formula & symmetry & case & functional & result \\
\hline
B$_{2}$Bi$_{5}$Ga$_{2}$In & R3m & lattice fixed to that of InGa$_{2}$B$_{2}$Sb$_{5}$ & r²SCAN & density of states within about 0.2 eV of the Fermi energy 0.153 states/eV per atom \\
Cu$_{5}$Ge & C2/m & -1.2% equibiaxial strain in (100) & r²SCAN & density of states within about 0.2 eV of the Fermi energy 0.277 states/eV per atom; strain energy per atom 2.938 meV per atom; average in-plane stress (tensile positive) -3.055 GPa \\
Co$_{4}$PSi$_{3}$Y$_{2}$ & P4mm & -2% strain applied along the [110] axis & PBEsol & density of states within about 0.2 eV of the Fermi energy 0.609 states/eV per atom; spin polarisation near the Fermi level 11.81 %; maximum local spin moment 0.228 Bohr magnetons; strain energy per atom 4.146 meV per atom; uniaxial stress σ (positive in tension) -5.082 GPa \\
ordered PbNb$_{0.5}$Ta$_{0.5}$O$_{3}$ & P4/mmm & P = 4 GPa & HSE06 & density of states within about 0.2 eV of the Fermi energy 0.274 states/eV per atom \\